First-principles data

Pd2In3 [P4/mbm] was studied in DFT-r2SCAN, where its average volume per atom equals 19.3 Å³ per atom.